Calculated properties

DFT-r2SCAN predicts that La2Ni2Al [#15] has a CIELAB lightness of 80, an a* (CIELAB colour) of 0.00, a color parameter b* of -1 and a CIELAB chroma C* of 1.
r2SCAN+U predicts that Zn2FeV3O11 [#2] has a conduction-band density-of-states effective mass of 15 m0, a N_C (300 K) of 1.5e+21 per cm³, an energy distance to the next-lowest conduction band with the same spin orientation of 0.02 eV, an effective mass of holes of 13 m0, a hole density-of-states effective mass of 10 m0 and a 300 K effective density of valence-band states N_V of 8.1e+20 per cm³.
r2SCAN+rVV10 gives Ba4LaSe5 [#139] a zz component of the La electric-field-gradient tensor in its principal axis system of -8.28 ×10²¹ V/m², an EFG asymmetry (La) of 0.00, a magnitude of the La quadrupole coupling constant of 41.3 MHz and a position of the highest-frequency peak in the lanthanum NQR spectrum of 8.84 MHz.
DFT-HSE06 gives Li2CeBr6 [P-31m] a computed smallest valence-to-conduction band separation at the same k-point of 2.64 eV, a computed band gap with SOC of 2.39 eV and a computed lowest direct bandgap including spin-orbit interaction of 2.42 eV.